## SiH$_2$CH$_3$–H bond-breaking step SiH$_3$CH$_3$* → SiH$_2$CH$_3$* + H* on Si-terminated t-MoSi$_2$(112) with 4.0 N(CH$_3$)$_2$ nm⁻² preadsorbed, slab area 1.24 × 10⁻¹⁴ cm² per cell
harmonic transition-state theory on rev-vdW-DF2 results
remark: this method missed its lab check on clean surfaces' barriers; the barrier may be too high, as the path starts above the reactants' lowest state; the saddle has no imaginary mode on a rigid slab; the barrier may be too low, as DFT didn't follow the whole path
log10 k$_{fwd}$ (s⁻¹) at 200 °C: 0.3
log10 k$_{fwd}$ (s⁻¹) at 300 °C: 2.1
log10 k$_{fwd}$ (s⁻¹) at 400 °C: 3.4
log10 of the reverse rate constant in s⁻¹ at 300 °C, per site at unit coverages: 0.9
log10 of the reactive sticking probability at 300 °C, assuming no blocking by the layer: -10.7

## loss of one H atom from adsorbed CH$_3$C(CH)OH to the Ir(100) surface, leaving CH$_3$C(CH)O* and H*
harmonic transition-state theory on r2SCAN+rVV10//rev-vdW-DF2 results
remark: the same calculation in rev-vdW-DF2 missed its lab check on barriers
log10 k$_{fwd}$ (s⁻¹) at 200 °C: 10.0
log10 k$_{fwd}$ (s⁻¹) at 300 °C: 10.6
log10 k$_{fwd}$ (s⁻¹) at 400 °C: 11.0
log10 of the reverse rate constant in s⁻¹ at 300 °C, per site at unit coverages: 1.7

## the reaction cyclo[C(CH2CH3)CH2CH2CH2CH]* → cyclo[C(CH2CH3)CH2CH2CHCH]* + H* on Al/Ru-terminated RuAl(110)
harmonic transition-state theory on RPBE//rev-vdW-DF2 results
remark: the reactant is unbound in this method, so this means little
log10 k$_{fwd}$ (s⁻¹) at 200 °C: 9.7
log10 k$_{fwd}$ (s⁻¹) at 300 °C: 10.3
log10 k$_{fwd}$ (s⁻¹) at 400 °C: 10.7

## CH$_2$N* → HCN* + H* on the Al-terminated NiAl(100) surface
harmonic transition-state theory on rev-vdW-DF2 results
remark: this method missed its lab check on barriers; the barrier may be too low, as DFT didn't follow the whole path
log10 k$_{fwd}$ (s⁻¹) at 200 °C: 7.3
log10 k$_{fwd}$ (s⁻¹) at 300 °C: 8.3
log10 k$_{fwd}$ (s⁻¹) at 400 °C: 9.1
log10 of the reverse rate constant in s⁻¹ at 300 °C, per site at unit coverages: 5.3

## reaction Ru(CH2CHCH2)2(cod)* + O* → Ru(CH2CHCH2)(cod)* + CH2CHCH2O* on Ru(0001) precovered with 7.5 O per nm², 1.59 nm² cell, cod: 1,5-cyclooctadiene
harmonic transition-state theory on optB88-vdW//rev-vdW-DF2 results
remark: the same calculation in rev-vdW-DF2 missed its lab check on clean surfaces' barriers; the barrier may be too high, as the path starts above the reactants' lowest state; only an estimate, as no saddle converged; may be too fast, as any rise to the separated fragments isn't counted
log10(k$_f$/s⁻¹) at 200 °C, per site at unit coverages: -2.5
log10(k$_f$/s⁻¹) at 300 °C, per site at unit coverages: 0.2
log10(k$_f$/s⁻¹) at 400 °C, per site at unit coverages: 2.1

## the reaction Cu(hfac)(cod)* → Cu(cyclo[CCH2CH2CHCHCH2CH2CH])(hfac)* + H* on Al-terminated θ-CuAl2(001), cod: 1,5-cyclooctadiene, hfac: hexafluoroacetylacetonate
harmonic transition-state theory on RPBE//rev-vdW-DF2 results
remark: a bond is so stretched that an adsorbate may be little more than its pieces; a lower path, on which other bonds change too, may exist; it probably has a faster way to split
log10 k$_{fwd}$ (s⁻¹) at 200 °C: -1.8
log10 k$_{fwd}$ (s⁻¹) at 300 °C: 0.7
log10 k$_{fwd}$ (s⁻¹) at 400 °C: 2.5

## loss of one O atom from adsorbed RhO(CH$_2$CHCHCH$_2$) to the Rh(100) surface, leaving Rh(CH$_2$CHCHCH$_2$)* and O*
harmonic transition-state theory on optB88-vdW//rev-vdW-DF2 results
remark: the same calculation in rev-vdW-DF2 missed its lab check on barriers
log10 k$_{fwd}$ (s⁻¹) at 200 °C: 11.1
log10 k$_{fwd}$ (s⁻¹) at 300 °C: 11.5
log10 k$_{fwd}$ (s⁻¹) at 400 °C: 11.8
log10 of the reverse rate constant in s⁻¹ at 300 °C, per site at unit coverages: 10.4

## SiH$_3$I* → SiH$_3$* + I* on Co/Si-terminated CoSi$_2$(110)
harmonic transition-state theory on optB88-vdW//rev-vdW-DF2 results
remark: the same calculation in rev-vdW-DF2 missed its lab check on barriers; it probably has a faster way to split
log10 k$_{fwd}$ (s⁻¹) at 200 °C: 11.6
log10 k$_{fwd}$ (s⁻¹) at 300 °C: 11.7
log10 k$_{fwd}$ (s⁻¹) at 400 °C: 11.8
log10 of the reverse rate constant in s⁻¹ at 300 °C, per site at unit coverages: 8.1
log10 of the reactive uptake coefficient per gas-surface collision at T = 300 °C: 0.0